elementary step N(CH$_3$)$_2$* → CH$_3$NCH$_2$* + H* at the Hf/N-terminated (100) surface of HfN / RPBE//rev-vdW-DF2 (remark: not checked against measurements; the program warned about an electronic state) / reaction energy for separately adsorbed reactants and products: 0.11 eV
surface reaction NH$_3$_ads + O_ads → NH$_2$_ads + OH_ads on Si-terminated C54-TiSi$_2$(111) / harmonic transition-state theory on RPBE//rev-vdW-DF2 / log₁₀(k$_1$/s⁻¹), forward step, per site with θ = 1 for each adsorbed reactant, T = 200 °C: 7.1 / log₁₀(k$_1$/s⁻¹), forward step, per site with θ = 1 for each adsorbed reactant, T = 300 °C: 8.0 / log₁₀(k$_1$/s⁻¹), forward step, per site with θ = 1 for each adsorbed reactant, T = 400 °C: 8.6 / 300 °C reverse rate constant per site at unit coverages, log10(k/s⁻¹): 9.9
reaction N$_2$H$_4$* + Br* → NH$_2$NH* + HBr* on Mo(110) precovered with 5.3 Br per nm², 1.12 nm² cell / r²SCAN+rVV10//rev-vdW-DF2 (remark: the same calculation in rev-vdW-DF2 missed its lab check on clean surfaces' barriers; the layer rearranges into a higher form than its reference, and a lower one may exist; a lower minimum lies just before the saddle) / activation energy relative to the separately adsorbed reactants: 1.89 eV
amorphous In-Ga-Zn-O (In:Ga:Zn = 1:3:2), O atom (bonded to 2 In and 1 Ga; 3.95 Å from the defect) at an O vacancy (charge 0; the missing O was bonded to 1 In, 1 Ga and 1 Zn; nearest metals Zn at 1.7 Å, In at 2.0 Å, Ga at 2.6 Å, Zn at 3.2 Å and Ga at 3.6 Å) / r²SCAN (remark: such values missed their lab check; a learned potential made the glass) / ¹⁷O C_Q: 3.79 MHz / quadrupole asymmetry parameter η: 0.52
aqueous conversion of [CaF(H2O)7]⁺ (dodecahedral, singlet) to [CaF(H2O)6]⁺ (pentagonal bipyramidal, singlet), balanced by liquid water / r²SCAN-D4/SMD//B3LYP-D4 with no outer waters (remark: not checked against measurements) / standard Gibbs energy change (ΔG°, 25 °C): 1.5 kJ mol⁻¹
rutile TiO2, (101) film strained 25% of the way to the lattice of RuO2, space group P21/c, the ideal rutile cell's axes / LDA (remark: the same calculation in PBEsol on the r2SCAN+rVV10 structure missed its lab check) / high-frequency dielectric constant along a: 7.49 / ε$_∞$ (E ∥ b): 7.43 / ε$_∞$ along c: 8.85
amorphous HfO2 with 6.7 OH per nm², N,N-dimethylaniline adsorbed, 1.19 nm² cell, gas at 10 Pa / transition-state theory on r²SCAN+rVV10 (remark: not checked against measurements; one patch of a glass that a learned potential made) / log10 of the equilibrium fractional coverage by the intact molecule at 250 °C, ignoring reactions: -3.7
aqueous cleavage of the Si-H bond of Si(AsH2)(SiH3)(OH)-H (a cluster model of silicon with arsenic) by OH⁻, 3 further explicit waters, etchant at 1 mol/L, an alternative to the lowest path found, associative path / ωB97M-V/SMD//B3LYP-D4 (remark: this method missed its lab check) / Gibbs free energy barrier at 25 °C (largest rise from the reactants or any preceding minimum): 58.0 kJ mol⁻¹
β-Si$_3$N$_4$(0001) surface with 6.0 NH$_2$/nm² and 6.0 NH/nm², reaction N-Si(SiCl3)Cl2* + NH3 → N-Si(SiCl3)Cl(NH2)* + HCl (co-reactant's ligand exchange; following N-H* + Si2Cl6 → N-Si(SiCl3)Cl2* + HCl; the grafted Si is bonded to one NH of the surface; SiCl3 = trichlorosilyl), 1.50 nm² cell / ωB97M-V//r²SCAN+rVV10 with a CCSD(T) cluster correction (remark: r2SCAN+rVV10 missed its lab check on barriers; the saddle may be that of another motion) / barrier height referenced to the adsorbed state: 0.57 eV / apparent activation energy (TS relative to the separated reactants): 0.10 eV / reverse barrier relative to an intermediate state: 0.32 eV / maximum uphill energy along the full pathway through desorption, from any state to any later one: 0.81 eV
(110)-oriented silicon with hydrogen surface termination outside the reaction site, band of the bend of SiH bonded to two Cl and Si (the higher in wavenumber of 2 such; one mode per cell) at the reacting site after the step SiH2Cl2(g) → SiHCl2* + H* (at two bonded surface atoms (bare Si and bare Si)), 1.3 nm² cell / r²SCAN+rVV10 (remark: the product may have lower forms) / band position (harmonic approximation): 795 cm-1 / harmonic wavenumber after deuteration (H → D): 584 cm-1
SeOF$_2$⁺ → SeOF⁺ + F (gas phase) / ωB97M-V//ωB97X-D3(BJ) (remark: not checked against measurements) / reaction energy for dissociation at 0 K: 1.78 eV
gaseous NiCl2(OH2)⁻, doublet, in loosely held pieces, anion of: aquadichloronickel / ωB97X-D3(BJ) / zero-point energy: 0.708 eV / lowest harmonic wavenumber ν̃_min: 8 cm-1 / highest ν$_{harm}$: 3830 cm-1
neutral Se atom interacting with a neutral Bi atom in vacuum, lowest electronic state found, head-on collision, by centre-of-mass energy / scalar-relativistic Hartree-Fock (remark: not checked against measurements) / distance of closest approach r$_0$ at E = 300 eV: 0.964 Å / distance of closest approach r$_0$ at E = 1000 eV: 0.713 Å / distance of closest approach r$_0$ at E = 3000 eV: 0.518 Å
amorphous In-Ga-Zn oxide (In:Ga:Zn = 1:2:1), Ga atom (bonded to 5 O; 3.20 Å from the defect) at interstitial H (charge -1; as H on metal; nearest metals Zn at 1.6 Å, Ga at 1.8 Å, In at 3.1 Å, Ga at 3.2 Å and Ga at 3.2 Å) / r²SCAN (remark: not checked against measurements; a learned potential made the glass; usually not the lowest form at this charge; without the cell's charged background, about 0.2 eV higher per unit of positive charge; with the core hole its sign may differ) / ΔE$_B$(Ga 1s, initial state) with respect to the pristine-film Ga average: -0.01 eV / initial-state ΔBE(Ga 1s) vs. the same atom without the defect: 0.04 eV
substitutional F at the O site in orthorhombic Hf$_{0.5}$Zr$_{0.5}$O$_2$ between TiN(111) electrodes with an excess of 5.6 O per nm², 3.8 Å from the electrode's outer plane at interface 1, in the orthorhombic Hf0.5Zr0.5O2, at a site bonded to 2 Hf + 1 Zr, 6.3×10¹³ per cm² / HSE (remark: one site in one model; run without spin) / Bader electron transfer from the defect to the electrode: 0.41 / closest-neighbor bond length of the F atom, to Hf: 2.08 Å / Bader charge of the F atom: -0.82 e
TaN [P-6m2], cobalt diffusion by exchange with a vacancy, on N's site, paired with a vacancy of N / PBEsol on r²SCAN geometries (remark: not checked against measurements; a lower path may be missing; activation energies built on it missed their lab check) / activation energy for migration within the (001) plane: 3.38 eV / highest saddle-point energy for solute jumps, relative to the most stable solute–vacancy pair: 3.38 eV
α-Al$_2$O$_3$, Cl$_{O}$ defect, charge +1, no free-carrier scattering, 1e20 defects/cm³ / HSE06 (partly with r²SCAN force constants) + T-matrix and Boltzmann transport (remark: the same calculation in r2SCAN missed its lab check on dopants that give free carriers; the defect's scattering is probably a little low) / average inverse phonon lifetime due to defects at 2 THz: 0.32 ns⁻¹ / average inverse phonon lifetime due to defects at 3 THz: 1.8 ns⁻¹ / average inverse phonon lifetime due to defects at 4 THz: 7.0 ns⁻¹ / average inverse phonon lifetime due to defects at 6 THz: 120 ns⁻¹ / average inverse phonon lifetime due to defects at 8 THz: 130 ns⁻¹ / average inverse phonon lifetime due to defects at 12 THz: 140 ns⁻¹
amorphous InGaZnO4 (cooled at 270 K/ps), Ga atom (bonded to 4 O; 3.25 Å from the defect) at an O vacancy holding two H (charge 0; as two H on metals; the missing O was bonded to 1 In, 1 Ga and 2 Zn; nearest metals Ga at 1.8 Å, Zn at 2.0 Å, In at 2.2 Å, Zn at 2.3 Å and In at 3.6 Å) / LAK on r²SCAN geometries (remark: such values missed their lab check; a learned potential made the glass) / quadrupole interaction constant C_Q of the ⁷¹Ga nucleus: 21.7 MHz
H-transfer step from adsorbed CH$_3$CHCHCH$_2$ to the Ru(10-15) surface, CH$_3$CHCHCH$_2$* → CH$_2$CHCHCH$_2$* + H* / rev-vdW-DF2 (remark: not checked against measurements) / reaction energy for separately adsorbed reactants and products: -0.58 eV
Co(PF2) adsorbed on Al/Co-terminated CoAl(110) / rev-vdW-DF2 / Bader charge on the adsorbate (net): -0.92 e / ΔΦ upon adsorption (1 adsorbate per 0.91 nm²): 0.01 eV / upper end of the adsorbate's harmonic vibrational spectrum: 751 cm-1
gas-phase reaction Ca(dmap)2 + H2O → Ca(OH)(dmap) + Hdmap, dmap: 1-dimethylamino-2-propoxo / CCSD(T)//PBE0-D3(BJ) (remark: not checked against measurements; the saddle lies below the separated products; the reactants first form a complex; the barrier from the reactants' complex may be much higher) / H$_{TS}$ − ΣH(separated reactants) at 298 K, one step: -96.4 kJ mol⁻¹
the gas-phase dissociation HfCl2(OEt)⁻ → HfCl2⁻ + OEt / ωB97M-V//ωB97X-D3(BJ) (remark: not checked against measurements; a structure keeps a stray imaginary mode) / reaction energy for dissociation at 0 K: 4.76 eV
second intermediate in the aqueous cleavage of the Si-N bond of Si(NHSiH3)2(NH2)-NH2 (a cluster model of silicon nitride) by water (helped by H2PO4⁻), 3 further explicit waters, etchant at 1 mol/L, associative path; at this point: adduct / B3LYP-D4/C-PCM / Si–N distance to the leaving group: 1.963 Å / Si–O distance to the incoming group: 1.662 Å / angle of the new bond relative to the bond to the leaving group: 89 deg
vacancy left by a missing Lu atom in the Lu-terminated (100) surface of C15 Al$_2$Lu, ideal cut, lowest-energy termination / RPBE (remark: not checked against measurements; this ideal face wouldn't be stable in equilibrium) / effective formation energy for the stoichiometric composition of the bulk at 300 °C, relative to that bulk: -0.12 eV
4H-SiC, H$_{i}$ defect, 4H polytype, charge 0, spin 1/2, about C3v symmetry, nucleus: Si with 4 C at 1.88 to 1.90 Å, 3.65 Å from the atom with the most spin, mean of 3 alike / DD-PBE0 on HSE06 geometries (remark: this charge is never the stable one; the isotropic part lacks core polarization) / ²⁹Si Fermi contact term: -9.35 MHz / axial component b of the ²⁹Si hyperfine tensor (A∥ = a + 2b): -0.69 MHz
gaseous PH2(SiH3), name: (silyl)phosphine / CCSD(T)//ωB97X-D3(BJ) (remark: not checked against measurements; the ion is at best metastable) / adiabatic electron affinity: -0.63 eV / anion vertical electron detachment energy (VEDE): 0.59 eV
gas-phase dissociative electron attachment e⁻ + 2-C5F8 → CF3CCCF2⁻ + CF3, parent molecule: octafluoro-2-pentyne / ωB97M-V//ωB97X-D3(BJ) (remark: not checked against measurements) / thermochemical threshold E$_{th}$(0 K): 1.37 eV
amorphous SiO2 with 4.1 OH per nm², FC6H4NH2 adsorbed, 1.45 nm² cell / optB88-vdW//r²SCAN+rVV10 (remark: not checked against measurements; one patch of a glass that a learned potential made; the slab has a lower form) / adsorption energy of the intact molecule, negative when bound: -1.34 eV
polar o-ZrO$_2$ with 6.25% of the cations replaced by Gd and 1.56% of the O sites left vacant as compensation, stress-free, one quasi-random Zr30Gd2O63 cell / GGA-PBEsol (remark: not checked against measurements) / direction-averaged optical permittivity: 5.43
uncovered (110) face of tungsten, surface W atom (bonded to H and 10 W, and to C of the adsorbate; level with the adsorbate-free surface's top heavy atom; one of 3 alike) beside intact adsorbed Ru(EtCp)2, coverage 0.88 per nm² / r²SCAN on r²SCAN+rVV10 geometries (remark: partly dissociated, with a bond stretched by over 18%) / atoms-in-molecules (AIM) charge on W in the ground state: 0.17 e / Bader atomic charge q(W) in the core-hole final state, hole charge counted: -0.42 e / CLS_max − CLS_min for W 4f7/2 over like atoms (initial state): 0.32 eV
gas-phase dissociative electron attachment e⁻ + PCl2(SMe) → PCl2⁻ + SMe / B2GP-PLYP-D3(BJ)//ωB97X-D3(BJ) (remark: not checked against measurements) / thermochemical threshold E$_{th}$(0 K): 1.08 eV
the gas-phase dissociation FeCp(OH) → Fe(OH) + Cp / PBE0-D3(BJ)//ωB97X-D3(BJ) (remark: not checked against measurements; a ground state's spin is unsure) / BDE(0 K): 3.54 eV